Zn4P6N12S in I-43m | r²SCAN | volume: 11.9 Å³ per atom
Sb$_{4}$O$_{6}$I in C2/m, No. 12 | r2SCAN+rVV10 | volume: 18.4 Å³ per atom